formula & symmetry & case & theory & heat of formation [eV/atom] \\
\hline
hexagonal LuFe3B2 (lutetium iron boride) & P6/mmm & nonmagnetic calculation & DFT (r2SCAN) & -0.1 \\